Computed values

At the r²SCAN+rVV10 level, hexagonal KAs₄O₆At (#191) shows an electron density of states mass of 0.46 m_e, an effective density of conduction states at 300 K of 7.8e+18 per cm³, a distance to the next conduction band of 0.08 eV, a hole mass of 0.85 m_e, a hole density of states mass of 2.1 m_e and an effective density of valence states at 300 K of 7.7e+19 per cm³.

According to r2SCAN, ScRhGa4 (Cmcm) has a nearest neighbours (Rh–Ga) of 2.43 Å, a nearest neighbours (Ga–Ga) of 2.64 Å and a nearest neighbours (Sc–Ga) of 2.79 Å.

According to r²SCAN+SOC, K3NaSe2 (Ibam) has a valence spin splitting of 0.00 meV, a valence spin splitting coefficient α of 0.00 eV Å, a conduction spin splitting of 0.00 meV and a conduction spin splitting coefficient α of 0.00 eV Å.

At the r2SCAN level, trigonal Rb₃PuNb₂O₈ (#164) shows a nearest neighbours (Nb–O) of 1.79 Å, a nearest neighbours (Pu–O) of 2.35 Å and a nearest neighbours (Rb–O) of 2.65 Å.

According to HSE06, tetragonal manganomanganic oxide (#88) has a calculated least direct gap of 2.99 eV.

At the r²SCAN+rVV10 level, triclinic C₁₈H₁₃BrSe (#2) shows a field gradient Vzz (Se) of -57.9 ×10²¹ V/m², a field gradient's asymmetry (Se) of 0.57, a field gradient Vzz (Br) of 73.3 ×10²¹ V/m², a field gradient's asymmetry (Br) of 0.08, a quadrupole coupling size (Br) of 547 MHz and a highest NQR line (Br) of 274 MHz.

According to r2SCAN, tetragonal Mg₆RhZn (#139) has a unscreened plasma energy of free electrons of 6.02 eV, a least unscreened plasma energy over polarisations of 4.63 eV, a lowest plasmon of 11.93 eV, a plasmonic quality −ε1/ε2 at 633 nm of 0.61, a sunlight absorbed by an opaque piece of 26 % and a daylight through a 10 nm film of 19 %.

At the r2SCAN level, monoclinic La₈Al₂Si (#12) shows a unscreened plasma energy of free electrons of 2.22 eV, a least unscreened plasma energy over polarisations of 1.84 eV, a lowest plasmon of 11.61 eV, a plasmonic quality −ε1/ε2 at 633 nm of 0.28, a sunlight absorbed by an opaque piece of 36 % and a daylight through a 10 nm film of 20 %.

At the r2SCAN level, MgPtAsO6 (P-31c) shows an elastic constant (C11) of 338 GPa, an elastic constant (C12) of 148 GPa, an elastic constant (C13) of 78.3 GPa, an elastic constant (C33) of 162 GPa, an elastic constant (C44) of 65.9 GPa and an elastic constant (C15) of -9.2 GPa.

According to r²SCAN+rVV10, orthorhombic C₄H₁₂Si (#62) has a mean Bader charge (Si) of 2.93 e, a mean Bader charge (C) of -0.78 e and a mean Bader charge (H) of 0.02 e.

At the r2SCAN level, Cu(HSO4)2 (P21/c) shows a hole mass (along b) of 2.3 m_e, a hole mass (at 13° from [101]) of 2.7 m_e and a hole mass (at 18° from [10−1]) of 12 m_e.

According to r²SCAN+rVV10, orthorhombic SrLa₂Te₃ (#71) has a unscreened plasma energy of free electrons of 3.89 eV, a least unscreened plasma energy over polarisations of 3.22 eV, a lowest plasmon of 10.40 eV, a sunlight absorbed by an opaque piece of 62 %, a daylight through a 10 nm film of 82 % and a width of hyperbolic range of 0.00 eV.